Calculated properties

Within hybrid DFT (HSE06), a free-standing 2D crystal of CoAlCl₆ (C2) (3 monolayers) is found to have an electron affinity of 4.98 eV.